Calculations on the etch step (*O)2Si(OH)2 + HF(g) + NH3(g) → (*O)SiF(OH)2 + *OH + NH3(g) (HF breaking the Si-O back bond, with NH3 as the proton's relay) on SiO2(0001) (α-quartz) with a surface hydroxyl density of 9.7 nm⁻² in the form of geminal silanols (simulation cell with a 1.44 nm² cross-section parallel to the surface) with ωB97M-V//r²SCAN+rVV10 (remark: not checked against measurements; a better way to the gas may need less) yield a product desorption energy of 0.59 eV.

With DFT (r2SCAN), we obtain for an O atom (bonded to 3 In and 2 Zn at 2.14 to 2.36 Å) in a-InGaZnO4 model prepared by cooling at 270 K/ps (quenched sample no. 7, free of defects) (remark: such values missed their lab check; a learned potential made the glass) a ¹⁷O quadrupole coupling constant (C_Q) of 1.89 MHz and an electric-field-gradient (EFG) asymmetry η of 0.80.

Calculations on a substitutional O impurity in diamond cubic Si (Fd-3m, No. 227) (charge +1, C2v symmetry, local vibrational mode: the 2nd highest of 2) with DFT (r2SCAN) yield a greater of the fractional contributions to the mode kinetic energy from the 2 Si neighbours 1.71 Å away from the O of the defect of 0.37, a lower of the kinetic energy distribution (KED) fractions for the 2 silicon atoms 1.71 Å from the defect's oxygen of 0.37 and a fraction of the mode's kinetic energy localized on the defect's O atom of 0.14.

With r²SCAN+rVV10, we obtain for the reaction O-[C5H13O2Si]* + MoO2Cl2 → O-MoOCl2(O[C5H13O2Si])* at a full inhibitor layer of trimethoxy(propyl)silane (bound by Si(nPr)(OMe)3 + H* → SiC5H13O2* + CH4O; 2.5 per nm²) on a-HfO2 (6.7 OH/nm²) (cell footprint 1.19 nm²) (remark: an unconfirmed saddle; one patch of a glass that a learned potential made) a Bader charge on the reacting Si atom in the transition state of 3.19 e and a Bader charge on the reacting Mo atom in the transition state of 2.58 e.